Boltzmann equation in PET-MAD, on a structure that the potential relaxed and DFT didn't, with Pt's mass set to 58.7 gives cubic yttrium platinum antimonide [F-43m, #216] (temperature: 300, mass of: Pt, mass: 58.7) an off-diagonal share of the phonon thermal conductivity at 300 K (BTE, machine-learned force field, mass of one atomic species changed) of 0.66 %, a proportion of heat-carrying phonon scattering due to 4-phonon interactions at 300 K (Peierls-Boltzmann equation, machine-learning force field, one element assigned a different mass) of 6.2 %, a κ-weighted median phonon MFP at 300 K with mass substitution on one element (Boltzmann transport, ML force field) of 33.4 nm, an a-axis phonon thermal conductivity κph at T = 300 K (Boltzmann transport, machine-learned force field, one element's mass artificially changed) of 7.18 W m-1 K-1, a κL along b at 300 K (BTE, MLIP, one element's mass modified) of 7.18 W m-1 K-1 and a lattice thermal conductivity along the c axis at 300 K (BTE, machine-learning potential) with the atomic mass of one element changed of 7.18 W m-1 K-1. Boltzmann equation in PET-OMat, on a structure that the potential relaxed and DFT didn't, with V's mass set to 24.3 predicts that tetragonal VMgO2 [P4/mmm, #123] (temperature: 300, mass of: V, mass: 24.3) has an off-diagonal share of the phonon thermal conductivity at 300 K (BTE, machine-learned force field, mass of one atomic species changed) of 1.05 %, a proportion of heat-carrying phonon scattering due to 4-phonon interactions at 300 K (Peierls-Boltzmann equation, machine-learning force field, one element assigned a different mass) of 17.6 %, a κ-weighted median phonon MFP at 300 K with mass substitution on one element (Boltzmann transport, ML force field) of 28.3 nm, an a-axis phonon thermal conductivity κph at T = 300 K (Boltzmann transport, machine-learned force field, one element's mass artificially changed) of 31.91 W m-1 K-1, a κL along b at 300 K (BTE, MLIP, one element's mass modified) of 31.91 W m-1 K-1 and a lattice thermal conductivity along the c axis at 300 K (BTE, machine-learning potential) with the atomic mass of one element changed of 26.20 W m-1 K-1. Boltzmann equation in PET-MAD, on a structure that the potential relaxed and DFT didn't, with P's mass set to 79 predicts that tetragonal Zn2GeP2Se [I-4m2, #119] (temperature: 300, mass of: P, mass: 79.0) has an off-diagonal share of the phonon thermal conductivity at 300 K (BTE, machine-learned force field, mass of one atomic species changed) of 0.48 %, a proportion of heat-carrying phonon scattering due to 4-phonon interactions at 300 K (Peierls-Boltzmann equation, machine-learning force field, one element assigned a different mass) of 9.8 %, a κ-weighted median phonon MFP at 300 K with mass substitution on one element (Boltzmann transport, ML force field) of 165.6 nm, an a-axis phonon thermal conductivity κph at T = 300 K (Boltzmann transport, machine-learned force field, one element's mass artificially changed) of 23.99 W m-1 K-1, a κL along b at 300 K (BTE, MLIP, one element's mass modified) of 23.99 W m-1 K-1 and a lattice thermal conductivity along the c axis at 300 K (BTE, machine-learning potential) with the atomic mass of one element changed of 15.20 W m-1 K-1. Boltzmann equation in PET-MAD, on a structure that the potential relaxed and DFT didn't, with Zn's mass set to 24.3 gives tetragonal ordered Mg0.5Zn0.5Se [I-42d, #122] (temperature: 300, mass of: Zn, mass: 24.3) an off-diagonal share of the phonon thermal conductivity at 300 K (BTE, machine-learned force field, mass of one atomic species changed) of 1.29 %, a proportion of heat-carrying phonon scattering due to 4-phonon interactions at 300 K (Peierls-Boltzmann equation, machine-learning force field, one element assigned a different mass) of 13.8 %, a κ-weighted median phonon MFP at 300 K with mass substitution on one element (Boltzmann transport, ML force field) of 148.4 nm, an a-axis phonon thermal conductivity κph at T = 300 K (Boltzmann transport, machine-learned force field, one element's mass artificially changed) of 22.44 W m-1 K-1, a κL along b at 300 K (BTE, MLIP, one element's mass modified) of 22.44 W m-1 K-1 and a lattice thermal conductivity along the c axis at 300 K (BTE, machine-learning potential) with the atomic mass of one element changed of 21.52 W m-1 K-1. Boltzmann equation in PET-MAD, on a structure that the potential relaxed and DFT didn't, with Y's mass set to 45 gives orthorhombic yttrium orthoborate [Cmcm, #63] (temperature: 300, mass of: Y, mass: 45.0) an off-diagonal share of the phonon thermal conductivity at 300 K (BTE, machine-learned force field, mass of one atomic species changed) of 6.00 %, a proportion of heat-carrying phonon scattering due to 4-phonon interactions at 300 K (Peierls-Boltzmann equation, machine-learning force field, one element assigned a different mass) of 4.0 %, a κ-weighted median phonon MFP at 300 K with mass substitution on one element (Boltzmann transport, ML force field) of 41.6 nm, an a-axis phonon thermal conductivity κph at T = 300 K (Boltzmann transport, machine-learned force field, one element's mass artificially changed) of 7.34 W m-1 K-1, a κL along b at 300 K (BTE, MLIP, one element's mass modified) of 8.79 W m-1 K-1 and a lattice thermal conductivity along the c axis at 300 K (BTE, machine-learning potential) with the atomic mass of one element changed of 10.57 W m-1 K-1. Boltzmann equation in PET-MAD, on a structure that the potential relaxed and DFT didn't, with Na's mass set to 6.5 predicts that trigonal RhNaGe2O6 [P-31m, #162] (temperature: 300, mass of: Na, mass: 6.5) has an off-diagonal share of the phonon thermal conductivity at 300 K (BTE, machine-learned force field, mass of one atomic species changed) of 6.20 %, a proportion of heat-carrying phonon scattering due to 4-phonon interactions at 300 K (Peierls-Boltzmann equation, machine-learning force field, one element assigned a different mass) of 15.9 %, a κ-weighted median phonon MFP at 300 K with mass substitution on one element (Boltzmann transport, ML force field) of 15.5 nm, an a-axis phonon thermal conductivity κph at T = 300 K (Boltzmann transport, machine-learned force field, one element's mass artificially changed) of 10.19 W m-1 K-1, a κL along b at 300 K (BTE, MLIP, one element's mass modified) of 10.19 W m-1 K-1 and a lattice thermal conductivity along the c axis at 300 K (BTE, machine-learning potential) with the atomic mass of one element changed of 0.72 W m-1 K-1. Boltzmann equation in PET-MAD, on a structure that the potential relaxed and DFT didn't, with Y's mass set to 138.9 predicts that YGaB2O6 [R-3] (temperature: 300, mass of: Y, mass: 138.9) has an off-diagonal share of the phonon thermal conductivity at 300 K (BTE, machine-learned force field, mass of one atomic species changed) of 5.44 %, a proportion of heat-carrying phonon scattering due to 4-phonon interactions at 300 K (Peierls-Boltzmann equation, machine-learning force field, one element assigned a different mass) of 3.8 %, a κ-weighted median phonon MFP at 300 K with mass substitution on one element (Boltzmann transport, ML force field) of 41.5 nm, an a-axis phonon thermal conductivity κph at T = 300 K (Boltzmann transport, machine-learned force field, one element's mass artificially changed) of 6.96 W m-1 K-1, a κL along b at 300 K (BTE, MLIP, one element's mass modified) of 6.96 W m-1 K-1 and a lattice thermal conductivity along the c axis at 300 K (BTE, machine-learning potential) with the atomic mass of one element changed of 7.81 W m-1 K-1. Boltzmann equation in PET-MAD, on a structure that the potential relaxed and DFT didn't, with Bi's mass set to 121.8 gives orthorhombic BiGa2NaKSb7 [Pmn21, #31] (temperature: 300, mass of: Bi, mass: 121.8) an off-diagonal share of the phonon thermal conductivity at 300 K (BTE, machine-learned force field, mass of one atomic species changed) of 18.69 %, a proportion of heat-carrying phonon scattering due to 4-phonon interactions at 300 K (Peierls-Boltzmann equation, machine-learning force field, one element assigned a different mass) of 18.6 %, a κ-weighted median phonon MFP at 300 K with mass substitution on one element (Boltzmann transport, ML force field) of 7.2 nm, an a-axis phonon thermal conductivity κph at T = 300 K (Boltzmann transport, machine-learned force field, one element's mass artificially changed) of 1.12 W m-1 K-1, a κL along b at 300 K (BTE, MLIP, one element's mass modified) of 0.28 W m-1 K-1 and a lattice thermal conductivity along the c axis at 300 K (BTE, machine-learning potential) with the atomic mass of one element changed of 0.30 W m-1 K-1. Boltzmann equation in PET-MAD, on a structure that the potential relaxed and DFT didn't, with Ga's mass set to 27 predicts that GaAl4N5 [R3m] (temperature: 300, grain: 20, mass of: Ga, mass: 27.0) has an off-diagonal share of the phonon thermal conductivity at 300 K (BTE, machine-learned force field, mass of one atomic species changed) of 0.63 %, a proportion of heat-carrying phonon scattering due to 4-phonon interactions at 300 K (Peierls-Boltzmann equation, machine-learning force field, one element assigned a different mass) of 2.1 %, a κ-weighted median phonon MFP at 300 K with mass substitution on one element (Boltzmann transport, ML force field) of 171.5 nm, an a-axis phonon thermal conductivity κph at T = 300 K (Boltzmann transport, machine-learned force field, one element's mass artificially changed) of 241.52 W m-1 K-1, a κL along b at 300 K (BTE, MLIP, one element's mass modified) of 241.52 W m-1 K-1 and a lattice thermal conductivity along the c axis at 300 K (BTE, machine-learning potential) with the atomic mass of one element changed of 192.56 W m-1 K-1. Boltzmann equation in PET-MAD, on a structure that the potential relaxed and DFT didn't, with In's mass set to 45 predicts that orthorhombic IrInMgS4 [Imma, #74] (temperature: 300, mass of: In, mass: 45.0) has an off-diagonal share of the phonon thermal conductivity at 300 K (BTE, machine-learned force field, mass of one atomic species changed) of 2.08 %, a proportion of heat-carrying phonon scattering due to 4-phonon interactions at 300 K (Peierls-Boltzmann equation, machine-learning force field, one element assigned a different mass) of 4.2 %, a κ-weighted median phonon MFP at 300 K with mass substitution on one element (Boltzmann transport, ML force field) of 117.0 nm, an a-axis phonon thermal conductivity κph at T = 300 K (Boltzmann transport, machine-learned force field, one element's mass artificially changed) of 12.24 W m-1 K-1, a κL along b at 300 K (BTE, MLIP, one element's mass modified) of 9.15 W m-1 K-1 and a lattice thermal conductivity along the c axis at 300 K (BTE, machine-learning potential) with the atomic mass of one element changed of 10.13 W m-1 K-1. Boltzmann equation in PET-MAD, on a structure that the potential relaxed and DFT didn't, with Ba's mass set to 39 gives BaFe3PtSb12 [R-3] (temperature: 300, grain: 50, mass of: Ba, mass: 39.0) an off-diagonal share of the phonon thermal conductivity at 300 K (BTE, machine-learned force field, mass of one atomic species changed) of 2.14 %, a proportion of heat-carrying phonon scattering due to 4-phonon interactions at 300 K (Peierls-Boltzmann equation, machine-learning force field, one element assigned a different mass) of 4.1 %, a κ-weighted median phonon MFP at 300 K with mass substitution on one element (Boltzmann transport, ML force field) of 98.1 nm, an a-axis phonon thermal conductivity κph at T = 300 K (Boltzmann transport, machine-learned force field, one element's mass artificially changed) of 7.76 W m-1 K-1, a κL along b at 300 K (BTE, MLIP, one element's mass modified) of 7.76 W m-1 K-1 and a lattice thermal conductivity along the c axis at 300 K (BTE, machine-learning potential) with the atomic mass of one element changed of 8.77 W m-1 K-1. Boltzmann equation in PET-MAD, on a structure that the potential relaxed and DFT didn't, with Sb's mass set to 180.9 gives LaPtSbO6 [P312] (temperature: 300, mass of: Sb, mass: 180.9) an off-diagonal share of the phonon thermal conductivity at 300 K (BTE, machine-learned force field, mass of one atomic species changed) of 2.28 %, a proportion of heat-carrying phonon scattering due to 4-phonon interactions at 300 K (Peierls-Boltzmann equation, machine-learning force field, one element assigned a different mass) of 4.5 %, a κ-weighted median phonon MFP at 300 K with mass substitution on one element (Boltzmann transport, ML force field) of 27.8 nm, an a-axis phonon thermal conductivity κph at T = 300 K (Boltzmann transport, machine-learned force field, one element's mass artificially changed) of 7.62 W m-1 K-1, a κL along b at 300 K (BTE, MLIP, one element's mass modified) of 7.62 W m-1 K-1 and a lattice thermal conductivity along the c axis at 300 K (BTE, machine-learning potential) with the atomic mass of one element changed of 5.05 W m-1 K-1. Boltzmann equation in PET-MAD, on a structure that the potential relaxed and DFT didn't, with In's mass set to 70 gives tetragonal indium tellurate [P42/mnm, #136] (temperature: 300, mass of: In, mass: 70.0) an off-diagonal share of the phonon thermal conductivity at 300 K (BTE, machine-learned force field, mass of one atomic species changed) of 2.34 %, a proportion of heat-carrying phonon scattering due to 4-phonon interactions at 300 K (Peierls-Boltzmann equation, machine-learning force field, one element assigned a different mass) of 9.2 %, a κ-weighted median phonon MFP at 300 K with mass substitution on one element (Boltzmann transport, ML force field) of 67.1 nm, an a-axis phonon thermal conductivity κph at T = 300 K (Boltzmann transport, machine-learned force field, one element's mass artificially changed) of 18.80 W m-1 K-1, a κL along b at 300 K (BTE, MLIP, one element's mass modified) of 18.80 W m-1 K-1 and a lattice thermal conductivity along the c axis at 300 K (BTE, machine-learning potential) with the atomic mass of one element changed of 17.93 W m-1 K-1.